crystal & system & theory & remark & ⁶⁷Zn quadrupolar coupling constant C_Q [MHz] \\
\hline
low-density a-InGaZnO4 model with ρ = 5.24 g·cm⁻³ & Zn atom (bonded to 4 O; 2.37 Å from the defect) at interstitial H (charge -1; as a hydroxyl; nearest metals Zn at 2.4 Å, Zn at 2.4 Å, Ga at 2.7 Å, In at 3.0 Å and Zn at 3.4 Å) & LAK on r2SCAN geometries & such values missed their lab check; a learned potential made the glass; metals trap two of the electrons, and in HSE06 such forms are almost never as stable as charge +1; includes a lasting rearrangement of the glass & 14.6 \\